crystal; symmetry; system; method; remark; net spin on the atom (in its Voronoi cell) [electrons]
monoclinic HfO2; P21/c; Te on O's site, charge +1, spin 1/2, on the O site with 3 Hf at a mean 2.08 Å, about C1 symmetry, nucleus: Te with 2 O at 2.43 to 2.63 Å and 4 Hf at 2.58 to 2.93 Å, part of the defect and with the most spin; r2SCAN on HSE06 geometries; this charge is never the stable one; 0.450
4H-SiC; -; complex formed by interstitial N and Cl replacing C, 4H polytype, charge -1, spin 1/2, on the hexagonal site of C, about Cs symmetry, nucleus: C with 4 Si at 1.86 to 1.90 Å, 2.91 Å from the atom with the most spin, mean of 2 alike; r2SCAN on HSE06 geometries; -; 0.028